Simulation summary

crystal & space group & case & functional & remark & result \\
\hline
monoclinic BaSrGe4Sb4 & P2/m & - & DFT (LDA) & doubtful: it includes the strain energy of another functional's geometry & energy of mixing from SrGe2Sb2 and BaGe2Sb2 in the R-3m structure 0.286 meV/atom \\
cubic YAgCuIn & F-43m & - & DFT-HSE06 & doubtful: it includes the strain energy of another functional's geometry & formation energy -0.41 eV/atom \\
orthorhombic Cu2Zn3 & Fdd2 & (1 0 0) facet, d_slab = 8.7 Å & BEEF-vdW & doubtful: it includes the strain energy of another functional's geometry & surface energy 0.77 J/m2 \\
monoclinic Ta4Nb3VC8 & P2/m & neutral vanadium antisite on the Nb site (site 1 of 2), 32-atom cell, chemical potentials of the pure elements & PET-OMAD-S (machine-learned potential) & - & formation energy 0.56 eV \\
tetragonal GeSi3 & P-4m2 & (1 0 0) facet, hydrogen-terminated film, 5.8 Å thick & HSEsol & - & computed band gap 2.10 eV \\
monoclinic Ge8Si5C3 & Cm & neutral vacancy on the Si sublattice (site 5 of 5), 48-atom supercell & DFT-r2SCAN & - & mean outward shift of the defect site's first shell of neighbours 0.212 Å; largest shift of a host atom 0.703 Å \\
hexagonal CsScS2 & P6_3/mmc & (11-20) facet, d_slab = 9.6 Å & SOGGA & - & ionization potential 3.75 eV \\
Ba2AgIn7 & C222 & - & rMS-RPBEl & - & density of states within about 0.4 eV of the Fermi level 0.373 states/eV per atom \\